r²SCAN+rVV10 predicts that intermetallic PdPtBi$_4$ in P2$_1$/c has a permittivity at 633 nm (ε1) of -8.6 and a permittivity at 633 nm (ε2) of 33. r²SCAN gives intermetallic Sc$_3$Ir$_4$Sn in R$\bar{3}$m a permittivity at 633 nm (ε1) of 0.32 and a permittivity at 633 nm (ε2) of 15. r²SCAN predicts that Ca2LaAu2 in P21/m has a permittivity at 633 nm (ε1) of -7.9 and a permittivity at 633 nm (ε2) of 11. r²SCAN gives intermetallic Sc$_6$GaSn$_2$ in P$\bar{6}$2m a permittivity at 633 nm (ε1) of 1.0 and a permittivity at 633 nm (ε2) of 22. r²SCAN predicts that TiPd$_9$Sb$_2$ (titanium palladium antimonide) in P4/mmm has a permittivity at 633 nm (ε1) of -0.88 and a permittivity at 633 nm (ε2) of 34. r²SCAN predicts that ErFe₆Ge₆ in No. 191 has a permittivity at 633 nm (ε1) of 5.8 and a permittivity at 633 nm (ε2) of 22. r²SCAN predicts that ZrGaSi (zirconium gallium silicide) in Cmcm has a permittivity at 633 nm (ε1) of 12 and a permittivity at 633 nm (ε2) of 18. r²SCAN gives intermetallic La$_3$Ni$_2$In$_7$ in Cmmm a permittivity at 633 nm (ε1) of -1.4 and a permittivity at 633 nm (ε2) of 17. r²SCAN gives La$_2$ScPt$_3$Ge$_4$ (lanthanum scandium platinum germanide) in P$\bar{4}$m2 a permittivity at 633 nm (ε1) of 0.28 and a permittivity at 633 nm (ε2) of 16. r²SCAN gives intermetallic Zr$_3$In$_3$Al$_2$ in P$\bar{6}$2m a permittivity at 633 nm (ε1) of 7.8 and a permittivity at 633 nm (ε2) of 20. r²SCAN predicts that LaRh$_2$B$_2$N in I4/mmm has a permittivity at 633 nm (ε1) of 12 and a permittivity at 633 nm (ε2) of 17. r²SCAN gives Cr$_2$MnGeN in I4/mcm a permittivity at 633 nm (ε1) of 4.3 and a permittivity at 633 nm (ε2) of 18.